Computed values

Calculations on the Y_W-V_S defect pair in a free-standing 2H-WS₂ monolayer with r2SCAN+rVV10 (remark: not checked against measurements) yield a formation energy when neutral (from hcp Y, bcc W and α-S) of 3.13 eV.
With HSE06, we obtain for N on Se's site beside N on Se's site in the same plane in free-standing monolayer 2H-WSe2 (remark: a lower bound, as the guest's own compounds aren't counted; not checked against measurements) a formation energy when neutral (W-rich, with N from N2 gas) of 1.02 eV and a formation energy when neutral (Se-rich, with N from N2 gas) of 2.97 eV.
Calculations on Re_Mo in free-standing monolayer 2H-MoS₂ under 2% biaxial tensile strain with rev-vdW-DF2 (remark: depends on the cell's size; a lower bound, as the guest's own compounds aren't counted; not checked against measurements) yield a formation energy when neutral (Mo-rich, with Re from hcp Re) of 1.76 eV and a formation energy when neutral (S-rich, with Re from hcp Re) of -0.88 eV.